HSE06-D3(BJ)//r²SCAN+rVV10 gives the reaction O-H* + acetone → O-(acetone·H)* on methylated amorphous SiO2 with 2.8 × 10¹⁴ Si-CH3/cm² and 1.4 × 10¹⁴ OH/cm² (SiOCH model) (1.45 nm² cell) (remark: r2SCAN+rVV10 missed its lab check on barriers; one patch of a glass that a learned potential made; the slab may have a lower form) an activation energy Ea referenced to the adsorbed state of 1.94 eV and an apparent activation energy relative to the separated reactants of 1.08 eV.
r²SCAN+rVV10 predicts that the reaction AsH3(g) + Cl* → AsH2* + HCl(g) (exchange with a surface group; the two bonds swap partners) at a surface Si atom on Cl-terminated Si(001)-(2×1) (2.36 nm² cell) (remark: not checked against measurements) has a forward barrier from the adsorbed state of 1.15 eV, an energy of the transition state with respect to the infinitely separated reactants of 1.01 eV and a reverse activation barrier Ea,r with respect to the adsorbed products of 0.53 eV.